At the PBEsol ΔSCF on r2SCAN geometries level, a boron–fluorine defect pair (B_{Mg}–F_{O}) in cubic MgO in Fm-3m (charge +2, atom: F with 5 Mg at 2.08 to 2.20 Å, part of the defect) (remark: such values missed their lab check, which had only other elements) shows a F 1s core-level shift with respect to F_O in the +1 charge state of -0.12 eV.
At the HSE06 level, a silicon–titanium defect pair (Si_{Al}–Ti_{Al}) in wurtzite AlN (lowest-energy configuration for each charge state) (remark: not checked against measurements) shows a defect relaxation volume in charge state +1 at EF = E_VBM of 1.2 Å^3, an Ω_rel for q = +1 with EF at the conduction-band minimum of 8.2 Å^3, a sensitivity of the defect formation energy to biaxial tensile strain in the (001) plane, charge state +1, electron chemical potential at the VBM of 24 meV/%, a strain derivative of the defect formation energy for uniaxial stress along [100] (tensile strain positive), charge state +1, EF at the VBM, minimum over defect orientations of -10 meV/% and a formation energy change per unit tensile strain under [100] uniaxial stress, highest value over orientations, q = +1, EF at the valence band maximum of 24 meV/%.
At the CCSD(T) with a fixed core hole on r2SCAN+rVV10 geometries level, a C atom (bonded to H and 2 C; the lower in binding energy of 2 such; one of 2 alike) of gaseous pyridine (isolated molecule) shows a C 1s core-level shift with respect to C bound to 4 H atoms in gaseous CH4 of -0.10 eV.
According to r2SCAN+rVV10//rev-vdW-DF2, the reaction NH3* + F* → NH2* + HF* on Ir(211) precovered with 12.8 F per nm² (A = 1.09 nm²) (remark: not checked against measurements; the layer rearranges into a higher form than its reference, and a lower one may exist; an adsorbed state may be short-lived) has a reaction energy for separately adsorbed reactants and products of -0.33 eV.
At the rev-vdW-DF2 level, Si2H6 on EtCp-precovered (1.9 nm⁻²) Ni/Si-terminated NiSi(111) (A = 1.54 nm²) shows a net adsorbate charge (Bader partitioning of the electron density) of -0.03 e, a change in surface work function after adsorption of 0.07 eV and a highest harmonic vibrational frequency of the adsorbate of 2163 cm^-1.
At the r2SCAN ΔSCF level, a magnesium–sulfur defect pair (Mg_{Ga}–S_{P}) in zinc-blende GaP (charge 0, atom: Mg with 3 P at 2.45 Å and 1 S at 2.47 Å, part of the defect) (remark: such values missed their lab check, which had only other elements; one k-point can split like atoms by about 0.3 eV; the frozen core may make Mg's shifts 10 to 20% too large) shows a Mg 2p core-level shift with respect to Mg_Ga in the -1 charge state of 0.79 eV, an initial-state component of the Mg 2p XPS chemical shift, referenced to magnesium substituting for gallium in the -1 charge state of 0.71 eV and a final-state contribution to the Mg 2p core-level shift relative to Mg on the Ga site in charge state -1 of 0.08 eV.
At the rev-vdW-DF2 with HSE06 band edges level, substitutional silicon on the germanium site in triclinic ordered GeSe0.75S0.25 in P-1 (ordered alloy, Wyckoff site 2i with 1 S and 2 Se neighbors at an average distance of 2.53 Å, chemical potentials of the pure elements) (remark: not checked against measurements) shows a formation energy with the Fermi level at midgap of 0.46 eV and a stable charge state q at midgap EF of 0.00 e.
According to r2SCAN ΔSCF on r2SCAN+rVV10 geometries, an O atom (bonded to 3 Ta of the surface; one of 3 alike) of reacted RuO4 (split into ORu (on Ta) and 3 × O (on Ta)) on uncovered (110) face of tantalum (adsorption density 0.81 nm⁻²) (remark: not checked against measurements; other products may be lower) has a BE(O 1s) + Φ(adsorbate-free surface) − BE(O 1s, O bonded to Ru in RuO4 gas) of -3.89 eV, an O 1s BE shift, initial-state part (adsorbate-free surface WF added, reference: O bonded to Ru in gas-phase RuO4) of -1.12 eV and an O 1s BE shift due to final-state effects, referenced to O bound to Ru in RuO4 vapor (WF of the adsorbate-free surface added to the BE) of -2.77 eV.
According to HSE06, Mo on Ga's site in Ga7AlAs8 in F-43m (an ordered alloy, on the 4a site with 4 As neighbours at a mean 2.46 Å) has an E_ZPL (hole capture, initial charge 0) of 0.95 eV, a lattice reorganization energy λ (h⁺ capture, initial q = 0) of 0.17 eV, an average vibrational quantum for hole capture by a center of charge 0 of 22 meV, a lower bound on the Huang–Rhys factor S for hole capture in charge state 0 of 7.6, a classical barrier for nonradiative hole capture in charge state 0 of 0.91 eV and a PL peak position for radiative hole capture by the 0 charge state of 0.78 eV.
At the rev-vdW-DF2 level, an ordered monolayer of the thiol C11H25NS (R-SH → RS* + H*, R = 11-aminoundecyl, H* on a surface anion) on anatase-type TiO2 with a clean exposed (101) plane (molecular coverage 2.58 nm⁻², 1 per periodic cell) (remark: not checked against measurements; protons moved, so the layer isn't quite the equation's product) shows a SAM formation energy per molecule vs the unfunctionalized surface and gas-phase precursor (negative if exothermic) of -1.73 eV and an area-normalised energy of reaction between the uncoated substrate and the vapour (negative when exothermic) of -4.5 eV/nm².
According to RPBE//r2SCAN+rVV10, the etch step *TiI + *I → TiI2(g) (the Ti is an adatom, and takes I from the terrace) on Ti(0001) + 3.4 I nm⁻² (terrace) (cell area 1.19 nm²) (remark: not checked against measurements; its electronic state is in doubt; r2SCAN+rVV10's magnetism here may be an artefact; the open-shell product is less sure; the product is barely a minimum) has a product desorption energy of 3.79 eV.
At the HSE06 on r2SCAN geometries level, an O atom (bonded to 2 In and 1 Zn; 2.60 Å from the defect) at an O vacancy holding one H (charge +1; as H on metal; the missing O was bonded to 3 In and 1 Zn; nearest metals In at 2.0 Å, In at 2.3 Å, Zn at 2.6 Å, In at 2.7 Å and In at 3.6 Å) in amorphous In-Zn oxide (In:Zn = 1:3) (remark: such values missed their lab check; a learned potential made the glass) shows a nuclear quadrupole coupling constant C_Q of ¹⁷O of -3.12 MHz.
According to rev-vdW-DF2, interstitial B in the Cu(110) subsurface (B in its lowest-energy position at depths up to 2.15 Å, 1.8 atoms nm⁻²) (remark: a host atom moved far off its site) has a vibrational wavenumber of B in the frozen host (lowest of its three modes) of 280 cm^-1, a B vibrational frequency (second highest of three modes, frozen lattice) of 347 cm^-1 and a frequency ν of the stiffest of the three localized B modes with the host held fixed of 572 cm^-1.
According to r²SCAN, the fcc Rh Σ5(001) twist GB with Sn solute (Rh-site substitution, solute areal density 1.38 nm⁻²) has a shortest tin-rhodium distance of 2.78 Å, a QTAIM (Bader) atomic charge of the Sn solute of 0.83 e and a grain boundary expansion relative to the clean boundary, measured along the boundary normal of 0.04 Å.
At the RPBE level, Ti replacing Mo at the coincidence heterointerface of the tetragonal polymorph of MoSi2, (110) face, and the Ta-terminated (0001) face of WC-prototype TaN (area per solute 0.71 nm², supercell with 4:9 surface cells, rotation angle 0.1°, in-plane strains in TaN of 2.8% and 2.5%) (remark: the same calculation in r2SCAN missed its lab check; an idealized interface, with no sites tried inside the TaN; the conductor would break within itself first) shows a solute-induced change in the work of separation per solute atom in the Rice-Wang model, solute on the MoSi2 side after fracture (negative = embrittling) of -0.40 eV.
According to HSE06-D3(BJ)//r2SCAN+rVV10, the reaction Ni* + 2 HCl(g) + CO(g) → Ni vacancy holding 2 H + NiCl2(CO)(g) at a top Ni atom (originally bonded to 5 O) on clean NiO(100) (cell area 1.38 nm²) (remark: not checked against measurements; another spin state is close in energy) has a total reaction energy per atom removed of 0.15 eV.
At the r2SCAN+rVV10 level, the reaction C2H5* + H* → C2H6(g) (recombinative desorption) at two neighbouring top atoms (N-C2H5 and N-H) on otherwise hydrogen-covered GaN(000-1) surface (3/4 ML H, 1.05 nm² supercell) (remark: its electronic state is in doubt) shows a d(C–H) at the TS (bond formed) of 1.26 Å, a d(N–C) at the TS (bond cleaved) of 4.01 Å, a d(N–H) at the TS (bond cleaved) of 1.35 Å and a νi(TS), lower bound of 1225 cm^-1.
At the LAK on r2SCAN geometries level, cubic SiC (3C, F-43m) with 3.12% of the silicon atoms replaced by sulfur (1.5×10²¹ cm⁻³) (periodic doping, neutral charge state, lattice vectors held at pristine r2SCAN values, 3m symmetry at the dopant, SOC off) (remark: not checked against measurements; the conduction band edge is ill-defined) shows a doping-induced shift of the fourth-lowest split conduction-band-edge level of 1.276 eV and a spectral weight fraction of the fourth-lowest component of the split conduction band edge of 7 %.
According to r2SCAN+rVV10, the etch step (*Ge)(*Si)(*SiH)Ge(OH) + H2O(g) + H2O(g) → (*Ge)(*SiH)Ge(OH)2 + *SiH + H2O(g) (H2O breaking the Ge-Si back bond, with a second H2O as the proton's relay) on Si0.5Ge0.5(100)-(2×1), with one H on each dimer atom (at the Ge that starts bonded to O at 1.81, Si at 2.40, Si at 2.48 and Ge at 2.45 Å, whose 2.40 Å bond breaks, 1.22 nm² cell) (remark: this method missed its lab check on barriers; one random arrangement of the alloy) has an activation energy Ea with respect to the adsorbed reactant state of 2.03 eV, an energy of the transition state with respect to the infinitely separated reactants of 1.00 eV and an energy barrier for the back reaction from the adsorbed product complex of 1.25 eV.
At the r²SCAN level, a fluorine–magnesium defect pair (F_{O}–Mg_{Zr}) in monoclinic ZrO2 (charge -1, on the O site with 3 Zr at 2.05 to 2.16 Å, atom: F with 1 Mg at 2.17 Å, 2 Zr at 2.17 to 2.26 Å and 4 O at 2.57 to 2.78 Å, part of the defect) shows a net Bader charge on F in the ground state of -0.82 e.
According to r2SCAN on HSE06 geometries, a magnesium–titanium defect pair (Mg_{In}–Ti_{In}) in c-In2O3 (charge +1, spin 1/2, on the In site with 6 O at a mean 2.18 Å and the In site with 6 O at a mean 2.19 Å, about C1 symmetry, nucleus: Ti with 6 O at 1.93 to 2.06 Å, part of the defect, 1.93 Å from the atom with the most spin) (remark: transition-metal guests' couplings missed their lab check; a lower, rearranged state exists; the orbital term is left out, and may be large; in a test radical the isotropic part was over 25% off the all-electron value) has a ⁴⁷Ti anisotropic hyperfine coupling b (A∥ = a + 2b) of -0.12 MHz.
According to rev-vdW-DF2, the reaction SiF* → F* + Si* on Si-terminated tetragonal WSi2(112) precovered with 16.9 Si per nm² (A = 1.24 nm²) (remark: this method missed its lab check on clean surfaces' barriers; the layer has a lower arrangement that the search missed; the surface itself rearranges; counts from the reactant's rearranged layer) has a change in transition-state energy from the clean surface, with both energies relative to the gas of 0.08 eV.
At the harmonic transition-state theory on RPBE//rev-vdW-DF2 level, the reaction SiIOC(CH3)(CHC(CH3)(O))* → acac* + SiI* on Co/Si-terminated CoSi2(110) (acac: acetylacetonate) (remark: the saddle has no imaginary mode on a rigid slab; the surface itself rearranges; the barrier may be too low, as DFT didn't follow the whole path) shows a decadic logarithm of the forward rate coefficient in s⁻¹ at 200 °C of 9.1, a decadic logarithm of the forward rate coefficient in s⁻¹ at 300 °C of 9.7, a decadic logarithm of the forward rate coefficient in s⁻¹ at 400 °C of 10.1 and a log10 of the reverse reaction rate per site in s⁻¹ at unit coverages and 300 °C of 4.6.
At the transition-state theory on RPBE with PBEsol's prefactor level, a single Sb adatom at a B step (with a triangular microfacet) of Ru(0001) (remark: the same calculation in r2SCAN+rVV10 missed its lab check on barriers) shows a per-path rate constant for interlayer hopping down the step at 25 °C of 81 s⁻¹, a per-path rate constant for interlayer hopping down the step at 100 °C of 9500 s⁻¹, a per-path rate constant for interlayer hopping down the step at 250 °C of 2.2e+06 s⁻¹ and a per-path rate constant for interlayer hopping down the step at 400 °C of 4.4e+07 s⁻¹.